Computed values

With r²SCAN+rVV10, we obtain for the reaction HfCp2Cl2 → C10H9Cl2Hf* + H* (by C-H scission; HfCp2Cl2 = dichlorobis(cyclopentadienyl)hafnium) on Co (0001), bare (0.84 nm² periodic slab model) a Bader charge of the reacting Co atom at the transition state of 0.11 e, a Bader charge of the reacting C atom at the transition state of -0.36 e and a Bader charge of the reacting H atom at the transition state of -0.10 e. Calculations on the reaction [C6H6N]* + HfCl4 → Cl* + [C6H6N]HfCl3 at a full inhibitor layer of aniline (bound by aniline + OH* → C6H6N* + H2O; 4.6 per nm²), less one molecule per cell, on hydroxylated monoclinic HfO2(-111), with 2.3 terminal OH and 2.3 bridging OH per nm² (1.31 nm² cell) with rev-vdW-DF2//r²SCAN+rVV10 (remark: not checked against measurements; from a constrained structure, not a true saddle; the top may be a constrained point on the way into the layer) yield a transition-state energy (relative to the separated reactants) of 0.07 eV and an activation barrier (from the adsorbed state) of 0.61 eV. With r²SCAN+rVV10, we obtain for the reaction [C7H5O2]* + MoCl5 → Cl* + [C7H5O2]MoCl4* at a full inhibitor layer of benzoic acid (bound by PhCOOH → C7H5O2* + ½ H2; 2.0 per nm²) on W (110), bare (1.48 nm² periodic slab model) (remark: not checked against measurements; from a constrained structure, not a true saddle) a transition-state energy (relative to the separated reactants) of -1.23 eV and an activation barrier (from the adsorbed state) of 0.69 eV. With transition-state theory on optB88-vdW//r²SCAN+rVV10, we obtain for the reaction [C4H9O3P]H* + Hf(NMe2)4 → [C4H9O3P]Hf(NMe2)3* + HNMe2 (Hf(NMe2)4 = tetrakis(dimethylamido)hafnium) at a full inhibitor layer of butylphosphonic acid (bound by BuPO3H2 → PC4H10O3* + ½ H2; 4.8 per nm²) on Pt (111), bare (A = 1.67 nm², P = 10 Pa) (remark: not checked against measurements; a chelated product may be lower; an upper limit; with estimated vibrations) a log10 of the net rate per site in s⁻¹, ignoring competing reactions (150 °C) of 4.1, a log10 of the net rate per site in s⁻¹, ignoring competing reactions (250 °C) of 4.1 and a log10 of the net rate per site in s⁻¹, ignoring competing reactions (350 °C) of 4.0. With r²SCAN+rVV10, we obtain for RuO4 adsorbed on Rh (111), bare (0.99 nm² periodic slab model) (remark: a bond of the adsorbed molecule is much longer than in the gas; r2SCAN+rVV10's magnetism here may be an artefact) a shortest distance from the molecule's Ru to the surface's Rh of 2.41 Å, a shortest distance from the molecule's O to the surface's Rh of 2.02 Å, an elongation of the molecule's most stretched Ru-O bond on adsorption of 21 % and a net Bader charge of the adsorbed molecule of -1.58 e. With r²SCAN+rVV10, we obtain for bis(ethylcyclopentadienyl)ruthenium adsorbed on a full inhibitor layer of FC6H4NH2 (bound by FC6H4NH2 → C6H5NF* + ½ H2; 2.5 per nm²), less one molecule per cell, on Ru (0001), bare (1.57 nm² periodic slab model) a shortest distance from the molecule's H to the surface's Ru of 2.86 Å, a height of the precursor's Ru above the undisturbed layer's top heavy atom of 2.9 Å and a net Bader charge of the adsorbed molecule of 0.00 e. Calculations on the reaction Cl* + Hf(NEtMe)4 → NEtMe* + HfCl(NEtMe)3 (Hf(NEtMe)4 = tetrakis(ethylmethylamido)hafnium) on Si(100)-(2×1), with one Cl on each dimer atom (1.18 nm² cell, gas at 10 Pa) with transition-state theory on HSE06-D3(BJ)//r²SCAN+rVV10 (remark: r2SCAN+rVV10 missed its lab check on sticking probabilities; a lower path may exist; an electron probably moves on adsorption; crowded by its periodic images) yield a Arrhenius activation energy of the reaction from the adsorbed state (250 °C) of 1.45 eV and a log10 of the rate constant of the reaction from the adsorbed state in s⁻¹ (250 °C) of -3.6. With HSE06-D3(BJ)//r²SCAN+rVV10, we obtain for the reaction Ru(acac)(CO)2* + H2 → RuH(CO)2* + Hacac on amorphous SiO2 with 4.1 OH per nm², carrying the product of O-H* + Ru(acac)2(CO)2 → O-Ru(acac)(CO)2* + Hacac (1.45 nm² cell) (remark: not checked against measurements; one patch of a glass that a learned potential made; the precursor's own reaction is doubtful; the slab has a lower form) an activation barrier (from the adsorbed state) of 0.85 eV, a transition-state energy (relative to the separated reactants) of 0.16 eV, a reaction energy (from the separated reactants to the adsorbed products) of -1.10 eV, a reaction energy (from the separated reactants to the separated products) of 0.59 eV, a reaction energy (from the separated reactants to the separated products, with the surface annealed) of 0.40 eV and a desorption energy of the gaseous product of 1.69 eV. With optB88-vdW//r²SCAN+rVV10, we obtain for bis(cyclopentadienyl)ruthenium adsorbed on NH-covered TiN(111) with one group on every site that the next nitrogen layer would occupy (0.93 nm² periodic slab model) (remark: not checked against measurements) a molecular adsorption energy (negative if bound) of -0.71 eV. With transition-state theory on rev-vdW-DF2//r²SCAN+rVV10, we obtain for the reaction [C7H8N]* + Ru(EtCp)2 → EtCp* + [C7H8N]Ru(EtCp) (Ru(EtCp)2 = bis(ethylcyclopentadienyl)ruthenium) at a full inhibitor layer of p-toluidine (bound by toluidine → C7H8N* + ½ H2; 4.0 per nm²) on Cu (111), bare (A = 1.48 nm², P = 10 Pa) (remark: not checked against measurements; a higher saddle may lie on the way; a surface atom is drawn up, over an unknown barrier; an inhibitor lifts off the surface, over an unknown barrier; from a constrained structure, not a true saddle; the products lie above the transition state; with estimated vibrations) a log10 of the rate constant of the reaction from the adsorbed state in s⁻¹ (250 °C) of -24.1. Calculations on the reaction MoO2Cl2 → MoOCl2* + O* at a full inhibitor layer of butanethiol (bound by BuSH → C4H9S* + H*; 4.4 per nm²), less one molecule per cell, on bare NiSi(010), in the setting Pnma, whose b is the shortest axis (1.13 nm² cell, gas at 10 Pa) with transition-state theory on rev-vdW-DF2//r²SCAN+rVV10 (remark: not checked against measurements; from a constrained structure, not a true saddle; the rate leaves out the wait in a deeper state, so may be far too fast; the reference layer relaxed to a lower form; the slab has a lower form; the top may be a constrained point on the way into the layer; with estimated vibrations) yield a log10 of the net rate per site in s⁻¹, ignoring competing reactions (250 °C) of -0.3, a log10 of the net rate per site in s⁻¹, ignoring competing reactions (400 °C) of -1.2 and a log10 of the net rate per site in s⁻¹, ignoring competing reactions (550 °C) of -3.5. Calculations on H2O adsorbed on a full inhibitor layer of 2,2,6,6-tetramethyl-3,5-heptanedione (enol) (bound by Hthd + NH2* → C11H19O2* + NH3; 1.7 per nm²) on a-Si3N4 with 4.3 NH2/nm² and 4.3 NH/nm² (A = 1.16 nm², P = 10 Pa) with transition-state theory on r²SCAN+rVV10 (remark: this method missed its lab check on layers' densities and losses; one patch of a glass that a learned potential made; the slab has a lower form) yield a log10 of the equilibrium fractional coverage by the intact molecule, ignoring reactions (250 °C) of -8.6.